DFT results

Q: What does DFT (LDA) give for an atomically thin sheet of ScSb3Se2Te4 [#6] (number of layers: 2)?
A: The calculated band-gap energy is 0.2 eV.

Q: What does r2SCAN+D3(BJ) give for an atomically thin sheet of Ta3NbS8 [#164] (1L)?
A: The average nearest-neighbor distance is 2.467 Å, the geometric thickness (center to center of the outermost atoms) is 3.040 Å and the lattice constant a is 6.747 Å.

Q: What does DFT-PBEsol give for TiMoN2 [P-3m1]?
A: The C13 is 183.7 GPa, the C33 is 798.0 GPa, the C44 is 271.9 GPa, the isotropic Poisson ratio (VRH) is 0.223, the polycrystalline longitudinal sound velocity is 9.281 km/s and the v_t (polycrystal) is 5.543 km/s.

Task: estimate the DFT-PBE result for a β-CoAl(110) slab (film 8.0 angstroms in thickness).
Answer: E_vac − E_F 4.9 eV

Task: estimate the DFT-PBEsol result for neutral Fe on the Bi site (site 2 of 2) in ScBi2FeO6 [#146] (30-atom host supercell) (remark: not the ground state).
Answer: total spin moment per cell 20 Bohr magnetons and maximum site-projected spin moment 3.731 Bohr magnetons

Task: estimate the DFT-PBE result for a rutile CrO2(001) slab [#136] (film 5.8 angstroms in thickness).
Answer: average nearest-neighbor distance 1.764 Å, slab thickness between the outermost nuclei 4.763 Å and minimum interatomic distance 1.725 Å

In experiments on ZnRh2O4 (Fd-3m), the band gap is 2.1 eV (normal spinel, approximate value, ligand-field gap).
Task: estimate the DFT-r2SCAN result for ZnRh2O4 [Fd-3m].
Answer: calculated band-gap energy 1.3 eV

Task: estimate the MACE-MPA-0 (machine-learned potential) result for SnSiO4 [#4] (remark: doubtful: it relaxed to a cell whose proportions differ from the given one's by over 8%).
Answer: V/N 18 Å3/atom

Task: estimate the DFT-PBEsol result for HgZrS3 [#167].
Answer: E_form -0.9 eV/atom

Q: What does PBE+D3 give for Cd2Zn2Te3Se [#42] (remark: doubtful: it includes the strain energy of another functional's geometry)?
A: The E_form is -0.5 eV/atom.

Task: estimate the DFT (LDA) result for the (010) surface of CsNC [Amm2] (14.4 Å film).
Answer: valence band maximum below the vacuum level 5.9 eV

Q: What does DFT-PBEsol give for a Li4BaN2(110) slab [#141] (film 5.4 angstroms in thickness)?
A: The specific surface energy is 1.0 J m⁻².